* a-HfO2 with W(110) top and bottom electrodes, W atom (bonded to 1 O at 2.18 Å and 8 W at 2.66 to 3.21 Å; in the electrode's outer plane) in a stack: r²SCAN ΔSCF (remark: atoms' shifts narrowly missed their lab check; one small model of the interface; the stack has a lower, rebuilt form) core-level W 4f7/2 binding energy (from the Fermi level, calibrated to one measured line) 31.29 eV, core-level W 4f binding-energy shift (relative to the mean line inside the electrode) 0.20 eV
* the (22-41) twin boundary in WC-type WC: r2SCAN meta-GGA (remark: not checked against measurements) work of separation to the crystal's plain, relaxed faces 4.47 J/m², work of cleaving the perfect crystal on the boundary's planes 8.65 J/m²
* clean Mo(110), C atom (bonded to 2 C and N, and to Mo of the surface; C-C 1.41 to 1.45 Å, C-N 1.43 Å, C-surface Mo 2.47 Å) of intact adsorbed benzotriazole, adsorption density 0.89 nm⁻²: RPBE ΔSCF on r²SCAN+rVV10 geometries (remark: not checked against measurements) core-level C 1s binding-energy shift (relative to C bonded to N and 2 C in gaseous benzotriazole, 1.36, 1.39 and 1.41 Å from its heavy neighbours, after adding the adsorbate-free surface's work function) -1.50 eV
* gaseous PtF3, name: platinum trifluoride: ωB97X-D3(BJ) shortest Pt-F distance (center to ligand) 1.858 Å, longest Pt-F distance (center to ligand) 1.875 Å, smallest F-Pt-F angle 92 degrees, largest F-Pt-F angle 175 degrees
* monoclinic ZrO2 in P21/c, Ti on Zr's site, in its lowest form at each charge: r2SCAN meta-GGA (remark: the supercell may bias an open shell's anisotropy; not checked against measurements) slope of the formation energy with tensile biaxial strain in the (001) plane (charge -1, Fermi level at the valence band top) 21 meV/%, slope of the formation energy with tensile strain under uniaxial stress along [100] (charge -1, Fermi level at the valence band top) -32 meV/%
* amorphous SiO2 surface with an OH density of 4.1 nm⁻², HfCl4 adsorbed on a full inhibitor layer of HCOOH (bound by HCOOH + OH* → CHO2* + H2O; 4.1 per nm²), less one molecule per cell,, lateral cell area: 1.45 nm²: r²SCAN+rVV10 (remark: one patch of a glass that a learned potential made; the slab has a lower form) shortest distance from the molecule's Cl to the surface's H 2.12 Å, shortest distance from the molecule's Hf to an inhibitor's O 2.24 Å, height of the precursor's Hf above the undisturbed layer's top heavy atom 1.2 Å, net Bader charge of the adsorbed molecule -0.04 e
* CH3C(CH2)N* → CH3C(CH)N* + H* on Co(0001): harmonic transition-state theory on rev-vdW-DF2 (remark: this method missed its lab check on barriers) log10 of the forward rate constant in s⁻¹ (200 °C) 9.4, log10 of the forward rate constant in s⁻¹ (300 °C) 10.1, log10 of the forward rate constant in s⁻¹ (400 °C) 10.6, log10 of the backward rate constant in s⁻¹ (300 °C, per site at unit coverages) 9.0
* surface reaction SiH3N(CH3)2(ad) → N(CH3)2(ad) + SiH3(ad) on Si-terminated TiSi2(021) (C49 phase, axis order a < c < b): harmonic transition-state theory on r²SCAN+rVV10//rev-vdW-DF2 (remark: the same calculation in rev-vdW-DF2 missed its lab check on barriers; the surface itself rearranges; the barrier may be too low, as DFT didn't follow the whole path) log10 of the forward rate constant in s⁻¹ (200 °C) 7.5, log10 of the forward rate constant in s⁻¹ (300 °C) 8.6, log10 of the forward rate constant in s⁻¹ (400 °C) 9.3, log10 of the backward rate constant in s⁻¹ (300 °C, per site at unit coverages) 1.9, log10 of the reaction probability per collision from the gas (300 °C) 0.0